Calculated properties

Compound; Case; Theory; Remark; Vacuum-referenced energy of the slab's lowest unoccupied state after reaction and desorption of any volatile product [eV]
amorphous SiO2 with 4.1 F per nm²; "etch step (*O)SiF3 + CHF3(g) → *OCHF2 + SiF4(g) (CHF3 breaking the last Si-O back bond; once the site has reacted with 2 HF), at the Si that starts bonded to F at 1.56, F at 1.57, F at 1.57 and O at 1.60 Å, whose 1.60 Å bond breaks, 1.45 nm² cell"; HSE06-D3(BJ)//r²SCAN+rVV10; "one edge is a state of the slab's back; one patch of a glass that a learned potential made; one site of one small amorphous model; the surface is metastable, as it has a lower form"; -1.81